| compound | symmetry | system | theory | computed electronic band gap [eV] |
|---|---|---|---|---|
| TaPtS4 | P2/m, no. 10 | lattice parameters set to VPtS4 values | DFT (r2SCAN) | 0.00 |